Computed values

formula  space group  system  method  result
Sn6Ge7Pb3  Pm  -  SevenNet-l3i5 (machine-learned potential)  formation energy 0.10 eV per atom
HfMoWN3  Imm2  at 2.5 GPa  HSEsol  theoretical band gap 0.00 eV